We ran r2SCAN molecular dynamics on the recoil ejection of HfCl3 from the surface of a-HfO2, initially bare, after adding HCl at 5.0 nm⁻² (HfCl3 (bridging ligands included) given a 11.77 eV kick normal to and out of the surface, 3 Hf-O and 2 Cl-Hf bonds to the surface, Hf lying 2.27 Å below the top atom, 1.19 nm² lateral cell, 0 K, one MD run) (remark: may be off, as the trajectory didn't conserve energy well; a learned potential made the glass) and found that its ΔE_pot at 231.97 fs is 7.71 eV, its ΔE_pot at 280.81 fs is 7.72 eV and its ΔE_pot at 336.7 fs is 7.23 eV.

When the band of the bend of OH bonded to Hf and Si (one mode per cell) at the reacting site before the step O-HfBr3* + H2S → O-HfBr2(SH)* + HBr (earlier: HfBr4 binds at O-H and loses Br as HBr) on alpha-cristobalite SiO2 (101) surface carrying 4.9 × 10¹⁴ single silanols/cm² (1.6 nm² surface cell) is calculated with r2SCAN+rVV10 (remark: such values missed their lab check in r2SCAN+rVV10), the vibrational frequency in the harmonic approximation is 1145 cm^-1 and the harmonic wavenumber after deuteration (H → D) is 872 cm^-1.